Ga2GeCl8 [C2/m] | HSE06 | calculated minimum direct band gap: 4.81 eV | calculated band-gap energy (incl. SOC): 4.57 eV